Computed values

When the recoil ejection of As from the surface of GaAs(100)-(2×2), ending in As-S pairs (kick along the outward normal to the As atom, which has 2 As-Ga and 1 As-S bonds to the surface and is outermost, 1.28 nm² cell at 0 K, one trajectory after a recoil of 6.679 eV) is calculated with r2SCAN molecular dynamics, the normal kinetic energy of the As atom at 14.13 fs is 5.71 eV, the normal kinetic energy of the As atom at 26.57 fs is 4.14 eV, the normal kinetic energy of the As atom at 45.19 fs is 2.17 eV, the normal kinetic energy of the As atom at 69.89 fs is 0.85 eV, the normal kinetic energy of the As atom at 120.85 fs is 0.16 eV and the normal kinetic energy of the As atom at 205.79 fs is 0.15 eV.